Task: estimate the r2SCAN+rVV10 result for the reaction Ru(tmm)(CO)3 → Ru(tmm)(CO)2* + CO* (Ru(tmm)(CO)3 = tricarbonyl(trimethylenemethane)ruthenium) at a full inhibitor layer of 1,2,4-triazole (bound by triazole → C2H2N3* + ½ H2; 5.6 per nm²), less one molecule per cell, on bare TiN(100) surface (1.78 nm² surface unit cell) (remark: an unconfirmed saddle; its electronic state is in doubt).
Answer: net Bader charge of the reacting Ti atom at the TS 1.93 e, net Bader charge of the reacting Ru atom at the TS 0.87 e and net Bader charge of the reacting C atom at the TS 1.06 e